First-principles data

rhombohedral Mg$_3$Zn$_4$O$_7$ (No. 160), 14% unlike-species pairs, R3m ordering / DFT (PBEsol) / energy relative to the R3m order with 29% unlike pairs: 3.376 meV/atom
rhombohedral In$_4$Ga$_3$As$_7$ (No. 160), 43% unlike-species pairs, R3m ordering / WC (remark: doubtful: it includes the strain energy of another functional's geometry) / energy relative to the R3m order with 29% unlike pairs: 0.500 meV/atom
rhombohedral Ga$_4$Al$_3$P$_7$ (No. 160), 14% unlike-species pairs, R3m ordering / LAK (remark: doubtful: it includes the strain energy of another functional's geometry) / energy relative to the R3m order with 29% unlike pairs: -0.420 meV/atom
rhombohedral Ga$_3$Al$_4$As$_7$ (No. 160), 43% unlike-species pairs, R3m ordering / PBE+D3(BJ) (remark: doubtful: it includes the strain energy of another functional's geometry) / energy relative to the R3m order with 29% unlike pairs: 0.530 meV/atom